{"compound": "BAl2N2As", "space_group": "P3m1", "method": "DFT-HSE06", "strong optical absorption onset E_onset at 10 μm⁻¹ [eV]": 4.176, "reflectance R at λ = 589 nm [%]": 18.88, "refractive index at a wavelength of 589 nm": 2.537, "extinction coefficient k at 589 nm": 0.010, "refractive index at a wavelength of 193 nm": 2.707, "extinction coefficient k at 193 nm": 1.352}
{"compound": "NaBrF2", "space_group": "R-3m", "system": "(0001) plane strained biaxially by -1.2%", "method": "DFT-HSE06", "strong optical absorption onset E_onset at 10 μm⁻¹ [eV]": 6.694, "reflectance R at λ = 589 nm [%]": 4.797, "refractive index at a wavelength of 589 nm": 1.561, "extinction coefficient k at 589 nm": 0.000, "refractive index at a wavelength of 193 nm": 1.991, "extinction coefficient k at 193 nm": 0.035}
{"compound": "cesium palladium mercury bromide (Cs2PdHgBr6)", "space_group": "I4/mmm", "method": "DD-r2SCANH", "strong optical absorption onset E_onset at 10 μm⁻¹ [eV]": 2.675, "reflectance R at λ = 589 nm [%]": 16.23, "refractive index at a wavelength of 589 nm": 2.349, "extinction coefficient k at 589 nm": 0.000, "refractive index at a wavelength of 193 nm": 1.497, "extinction coefficient k at 193 nm": 0.275}
{"compound": "NaAs4N3O6", "space_group": "P6/mmm", "method": "DD-r2SCANH", "strong optical absorption onset E_onset at 10 μm⁻¹ [eV]": 6.135, "reflectance R at λ = 589 nm [%]": 8.589, "refractive index at a wavelength of 589 nm": 1.829, "extinction coefficient k at 589 nm": 0.000, "refractive index at a wavelength of 193 nm": 2.539, "extinction coefficient k at 193 nm": 0.600}